DFT results

crystal; symmetry; case; theory; result
vanadium telluride VTe4; P4/mcc; at the lattice parameters of TaTe4; DFT (LDA); density of states within about 0.2 eV of the Fermi energy 0.448 states/eV per atom
strontium silver copper sulfide Sr2AgCuS4; C2/m; -; HSE12; calculated band gap 1.13 eV